Simulation summary

At the r²SCAN level, SrAlON (Pca21) (at 600 K) shows a median free path of the heat carriers of 3.1 nm, a v_median of heat-carrying phonons of 2.8 km s⁻¹ and a median τ of heat-carrying phonons of 1.4 ps.
According to r2SCAN+U, K₂MnNb₆Cl₁₈ (R3̄) (at 300 K) has a median free path of the heat carriers of 20 nm, a v_median of heat-carrying phonons of 2.0 km s⁻¹ and a median τ of heat-carrying phonons of 7.3 ps.
At the r²SCAN level, MgInAlO₄ (P4₁22) (at 300 K) shows a median free path of the heat carriers of 120 nm, a v_median of heat-carrying phonons of 4.1 km s⁻¹ and a median τ of heat-carrying phonons of 26 ps.
According to r2SCAN+U, InMoO₄ (Cmmm) (at 600 K) has a median free path of the heat carriers of 7.8 nm, a v_median of heat-carrying phonons of 3.7 km s⁻¹ and a median τ of heat-carrying phonons of 1.9 ps.
According to r²SCAN, pyrite-type GeN₂ (at 300 K) has a median free path of the heat carriers of 400 nm, a v_median of heat-carrying phonons of 6.1 km s⁻¹ and a median τ of heat-carrying phonons of 49 ps.
According to r²SCAN, SiPN₃ (P2₁) (at 600 K) has a median free path of the heat carriers of 98 nm, a v_median of heat-carrying phonons of 5.8 km s⁻¹ and a median τ of heat-carrying phonons of 16 ps.
At the r²SCAN level, scandium oxyfluoride (ScOF) (P2₁/c) (at 600 K) shows a median free path of the heat carriers of 3.3 nm, a v_median of heat-carrying phonons of 3.2 km s⁻¹ and a median τ of heat-carrying phonons of 1.2 ps.
At the r²SCAN level, gold(III) phosphate (AuPO₄) (C2/c) (at 600 K) shows a median free path of the heat carriers of 28 nm, a v_median of heat-carrying phonons of 2.6 km s⁻¹ and a median τ of heat-carrying phonons of 9.8 ps.
According to r²SCAN, Li2Ga2GeS6 (Fdd2) (at 300 K) has a median free path of the heat carriers of 18 nm, a v_median of heat-carrying phonons of 2.1 km s⁻¹ and a median τ of heat-carrying phonons of 7.7 ps.
At the r²SCAN level, Gd₃CuSnS₇ (P6₃) (at 300 K) shows a median free path of the heat carriers of 23 nm, a v_median of heat-carrying phonons of 1.9 km s⁻¹ and a median τ of heat-carrying phonons of 12 ps.
At the r²SCAN level, CuAuF₅ (P1̄) (at 300 K) shows a median free path of the heat carriers of 3.2 nm, a v_median of heat-carrying phonons of 1.8 km s⁻¹ and a median τ of heat-carrying phonons of 2.1 ps.
According to r2SCAN+rVV10, ScAsS3 (Pnma) (at 300 K) has a median free path of the heat carriers of 16 nm, a v_median of heat-carrying phonons of 2.2 km s⁻¹ and a median τ of heat-carrying phonons of 6.8 ps.
According to r²SCAN, Ba₂SiO₂S₂ (P2₁/m) (at 600 K) has a median free path of the heat carriers of 12 nm, a v_median of heat-carrying phonons of 2.2 km s⁻¹ and a median τ of heat-carrying phonons of 5.4 ps.
According to r²SCAN, 2H-silver gallium oxide (at 600 K) has a median free path of the heat carriers of 17 nm, a v_median of heat-carrying phonons of 3.6 km s⁻¹ and a median τ of heat-carrying phonons of 4.9 ps.
At the r²SCAN level, RbNdO₂ (R3̄m) (at 600 K) shows a median free path of the heat carriers of 5.4 nm, a v_median of heat-carrying phonons of 2.5 km s⁻¹ and a median τ of heat-carrying phonons of 2.9 ps.
According to r²SCAN, AlSiP₃ (Pnma) (at 600 K) has a median free path of the heat carriers of 26 nm, a v_median of heat-carrying phonons of 4.3 km s⁻¹ and a median τ of heat-carrying phonons of 5.1 ps.